First-principles data

Nb₄Rh₄Sn₃Sb in No. 215 by DFT (LDA) → average DOS within approximately ±0.4 eV of the Fermi level 0.882 states/eV per atom
Hf₂Mo in No. 139, at the lattice parameters of Ti₂Mo by OFR2 → average DOS within approximately ±0.2 eV of the Fermi level 1.274 states/eV per atom, average Fermi velocity 3.807 10⁵ m/s
ordered AgAuTe₀.₅Se₀.₅ in No. 35 by optB88-vdW → orientationally averaged effective hole mass (harmonic average) 0.347 m₀, highest Gamma-point phonon wavenumber of the calculated cell 214.6 cm-1
Ca2AgIn in P4/mmm by LAK → average DOS within approximately ±0.2 eV of the Fermi level 0.593 states/eV per atom
CsLi₂AsBr₆ in No. 148 by GAM → m_e* 0.85 m₀
OsRuFe₂P₈ in No. 12, under uniaxial strain of +2% in the [001] direction, other dimensions fixed by DFT (r2SCAN) → lowest zone-center optical phonon frequency (negative if imaginary) 124.2 cm-1
LiRh₂Ga in No. 225 by GAM → E_form -0.51 eV per atom
RuCu2Ti in F-43m by LDA+SOC → average DOS within approximately ±0.2 eV of the Fermi level 0.329 states/eV per atom
ZrAg₅ in No. 65 by DFT-PBEsol → bulk modulus 119 GPa
Li₅Cd₄ in No. 164 by DFT (r2SCAN) → calculated band gap 0.00 eV
LiZnSBr in No. 156 by DFT (r2SCAN) → E_form -1.35 eV per atom
V3Mo2 in R-3m by DFT-PBEsol (remark: doubtful) → Drude plasma frequency for light polarized in the basal plane 5.791 eV
Zn₄Hf₄BiSb₃ in No. 107 by DFT-PBEsol → volume per atom 20.8 Å³ per atom
BaMgRh2N2 in P4/mmm, on the lattice of CaMgRh2N2 by SG4 → average DOS within approximately ±0.2 eV of the Fermi level 0.678 states/eV per atom
ordered HgSn₀.₅Ge₀.₅As₂ in No. 121 by LAK (remark: doubtful: it includes the strain energy of another functional's geometry) → E_form 0.13 eV per atom
VReAs in P4/nmm by DFT-PBEsol → volume per atom 15.1 Å³ per atom
Fe4Ni5 in I4/mmm by DFT-PBEsol → E_form -0.03 eV per atom
Ti₅VC₆ in No. 164 by DFT-PBEsol → average DOS within approximately ±0.4 eV of the Fermi level 0.237 states/eV per atom, Hill shear modulus 199.7 GPa, Young's modulus E in the Hill approximation 483.2 GPa, single-crystal elastic constant C11 538.5 GPa, single-crystal elastic constant C12 136.4 GPa, single-crystal elastic constant C13 156.4 GPa
Cs₂Ag₂ZrS₃Se in No. 1 by hybrid DFT (HSE06) → calculated lowest direct bandgap 3.488 eV
CaZn₂Ga₂ in No. 69 by DFT (LDA) → volume per atom 17.8 Å³ per atom
K2ZnS2 in Ibam by DFT-PBEsol (remark: without LO-TO splitting) → ω_max(Γ) 305 cm-1
ordered TaW₀.₅Mo₀.₅As₂ in No. 38 by DFT-PBEsol → bulk modulus 198 GPa
NbZnCu4 in F-43m by PET-OMat-S (machine-learned potential) → bulk modulus 138 GPa
Sn2Si3Ge3 in Pm by hybrid DFT (HSE06) → bulk modulus 71 GPa